ωB97M-V//ωB97X-D3(BJ) gives the gas-phase dissociative electron attachment e⁻ + SiMe2(OEt)2 → SiMe(OEt)2 + CH3⁻ (remark: not checked against measurements) a thermochemical threshold at 0 K of 4.10 eV.
CCSD(T)//ωB97X-D3(BJ) predicts that the gas-phase dissociative ionization e⁻ + ReBr → Re + Br⁺ + 2 e⁻ (remark: not checked against measurements; includes a large, rough spin-orbit shift; a ground state's spin is unsure) has a thermochemical threshold at 0 K of 14.18 eV.
ωB97M-V//ωB97X-D3(BJ) gives the gas-phase dissociative ionization e⁻ + SnMe2(iPr) → SnMe2⁺ + iPr + 2 e⁻ (remark: not checked against measurements) a thermochemical threshold at 0 K of 8.99 eV.
B2GP-PLYP-D3(BJ)//ωB97X-D3(BJ) gives the gas-phase dissociative electron attachment e⁻ + Mo(NtBu)2(OH) → Mo(NtBu)2 + OH⁻ (remark: not checked against measurements; a ground state's spin is unsure) a thermochemical threshold at 0 K of 3.13 eV.
ωB97M-V//ωB97X-D3(BJ) gives the gas-phase electron-impact dissociative ionization Ir(O)H + e⁻ → O⁺ + IrH + 2e⁻ (remark: not checked against measurements) a thermochemical threshold at 0 K of 18.27 eV.
B2GP-PLYP-D3(BJ)//ωB97X-D3(BJ) predicts that the gas-phase dissociative ionization e⁻ + GeMe3(CF3) → GeMe3 + CF3⁺ + 2 e⁻ (remark: not checked against measurements) has a thermochemical threshold at 0 K of 12.59 eV.
ωB97M-V//ωB97X-D3(BJ) gives the gas-phase dissociative ionization e⁻ + BF(OH)2 → B(OH)2 + F⁺ + 2 e⁻ (remark: not checked against measurements) a thermochemical threshold at 0 K of 24.69 eV.
PBE0-D3(BJ)//ωB97X-D3(BJ) predicts that the gas-phase dissociative electron attachment e⁻ + SiH3(nPr) → SiH2(nPr)⁻ + H (remark: not checked against measurements) has a thermochemical threshold at 0 K of 2.60 eV.
B2GP-PLYP-D3(BJ)//ωB97X-D3(BJ) predicts that the gas-phase dissociative electron attachment e⁻ + BMe2(NHMe) → BMe(NHMe) + CH3⁻ (remark: not checked against measurements) has a thermochemical threshold at 0 K of 4.33 eV.
ωB97M-V//ωB97X-D3(BJ) gives WO2⁻ formation by electron attachment to gas-phase WO2S with loss of a neutral sulfur atom (remark: not checked against measurements) a thermochemical threshold at 0 K of 2.13 eV.
PBE0-D3(BJ)//ωB97X-D3(BJ) predicts that the gas-phase dissociative ionization e⁻ + SO2 → SO + O⁺ + 2 e⁻ (remark: not checked against measurements) has a thermochemical threshold at 0 K of 19.14 eV.
B2GP-PLYP-D3(BJ)//ωB97X-D3(BJ) predicts that the gas-phase ion-pair formation e⁻ + Al2Me6 → AlMe3⁺ + AlMe3⁻ + e⁻ (remark: not checked against measurements) has a thermochemical threshold at 0 K of 9.79 eV.
B2GP-PLYP-D3(BJ)//ωB97X-D3(BJ) predicts that the gas-phase dissociative ionization e⁻ + Ni(C2Me2)(CO)2 → Ni(C2Me2)(CO)⁺ + CO + 2 e⁻ (C2Me2: 2-butyne) (remark: not checked against measurements; the double hybrid and the other functionals disagree; an electronic state is unsure) has a thermochemical threshold at 0 K of 9.84 eV.
ωB97M-V//ωB97X-D3(BJ) predicts that the gas-phase dissociative electron attachment e⁻ + GeMe3(iPr) → GeMe2(iPr)⁻ + CH3 (remark: not checked against measurements) has a thermochemical threshold at 0 K of 2.12 eV.
r2SCAN-D4//ωB97X-D3(BJ) predicts that the gas-phase electron-impact dissociative ionization NiO2 + e⁻ → O⁺ + NiO + 2e⁻ (remark: not checked against measurements; a ground state's spin is unsure) has a thermochemical threshold at 0 K of 16.88 eV.
ωB97M-V//ωB97X-D3(BJ) predicts that the gas-phase electron-impact dissociative ionization CHI3 + e⁻ → I⁺ + CHI2 + 2e⁻ has a thermochemical threshold at 0 K of 12.17 eV.
CCSD(T)//ωB97X-D3(BJ) predicts that the reaction MoO2Cl(NH2)(g) + e⁻ → MoOCl(NH2)(g) + O⁻(g) (remark: not checked against measurements; some of this molecule's thresholds have a large triples correction; a ground state's spin is unsure) has a thermochemical threshold at 0 K of 5.17 eV.
PBE0-D3(BJ)//ωB97X-D3(BJ) predicts that the reaction SiHF2Br(g) + e⁻ → SiHFBr(g) + F⁻(g) (remark: not checked against measurements) has a thermochemical threshold at 0 K of 3.26 eV.
ωB97M-V//ωB97X-D3(BJ) gives the gas-phase dissociative electron attachment e⁻ + HfCl3(OtBu) → HfCl2(OtBu) + Cl⁻ (remark: not checked against measurements) a thermochemical threshold at 0 K of 1.74 eV.
ωB97M-V//ωB97X-D3(BJ) gives the gas-phase dissociative electron attachment e⁻ + Cu(OMe) → Cu + OCH3⁻ (remark: not checked against measurements) a thermochemical threshold at 0 K of 1.00 eV.
PBE0-D3(BJ)//ωB97X-D3(BJ) predicts that the gas-phase ion-pair formation e⁻ + Ru(CO)3(NH3) → Ru(CO)2(NH3)⁻ + CO⁺ + e⁻ (remark: not checked against measurements) has a thermochemical threshold at 0 K of 15.16 eV.
PBE0-D3(BJ)//ωB97X-D3(BJ) predicts that the gas-phase electron-impact dissociative ionization e + CF2I2 → CF2I⁺ + I + 2e has a thermochemical threshold at 0 K of 10.09 eV.
B2GP-PLYP-D3(BJ)//ωB97X-D3(BJ) predicts that the gas-phase ion-pair formation e⁻ + PdCl2 → PdCl⁺ + Cl⁻ + e⁻ (remark: not checked against measurements) has a thermochemical threshold at 0 K of 8.45 eV.
B2GP-PLYP-D3(BJ)//ωB97X-D3(BJ) predicts that the gas-phase dissociative ionization e⁻ + IrMeCl2 → IrCl2 + CH3⁺ + 2 e⁻ (remark: not checked against measurements) has a thermochemical threshold at 0 K of 12.16 eV.